First-principles data

PBEsol gives Cu2Ge4Sb5As (Cm) (remark: without LO-TO splitting) a highest optical phonon frequency at Γ of 258 cm-1.
HISS predicts that Ca2AuSn (P4/mmm) (remark: doubtful) has a mean carrier speed at the Fermi energy of 7.388 10⁵ m/s.
r2SCAN+SOC gives Na3ZnF6 (R3) an average volume per atom of 12.7 Å3/atom.
r2SCAN predicts that CuInSn (P42/mmc) (on the lattice of AuInSn) has a mean nearest-neighbour distance of 2.876 Å and a mean distance between the copper site and the 8 closest atoms of 2.876 Å.